Calculations on Nb4Pt (space group Fmmm) with AM05 yield a density of states within about 0.2 eV of the Fermi level of 1.068 states/eV per atom.